{"compound": "monoclinic Ag2Sb2SeS5", "space_group": "#8", "method": "DFT (r2SCAN)", "mean interatomic distance between selenium and its 3 nearest neighbouring atoms [angstrom]": 2.494, "mean interatomic distance between sulfur and its 3 nearest neighbouring atoms [angstrom]": 2.596}
{"compound": "Hf2N", "space_group": "P-3m1", "system": "(10-10) surface, 16.7 Å film", "method": "hybrid DFT (HSE06)", "computed VBM–CBM gap [eV]": 0.00}
{"compound": "orthorhombic TiTa5W6", "space_group": "#71", "method": "MACE-MPA-0 (machine-learned potential)", "remark": "without LO-TO splitting", "top zone-centre optical mode [cm^-1]": 239}
{"compound": "LaCoN3", "space_group": "C2/m", "system": "(010) surface, 4.0 Å film", "method": "DFT (r2SCAN)", "computed VBM–CBM gap [eV]": 0.66}